Calculated properties

crystal & symmetry & case & theory & local spin population from Voronoi analysis [electrons] & site-projected net spin of s character (PAW sphere) [electrons] & atomic p spin population ρ_p (PAW sphere) [electrons] & d-orbital spin population in the atom's PAW sphere [electrons] \\
\hline
diamond cubic Si & Fd-3m & Sn on Si's site next to interstitial Fe, charge +1, spin 3/2, about C2v symmetry, nucleus: Si with 4 Si at 2.34 to 2.41 Å and 1 Fe at 2.77 Å, 2.77 Å from the atom with the most spin, mean of 4 alike & HSE06 hybrid DFT & -0.009 & 0.001 & -0.005 & 0.002 \\